rev-vdW-DF2 predicts that CCHCHCHCC on the (10-15) surface of ruthenium has a shortest bond from adsorbate C to surface Ru of 2.02 Å, a longest C-C bond length within the adsorbate of 1.45 Å and a longest C-H bond length within the adsorbate of 1.10 Å.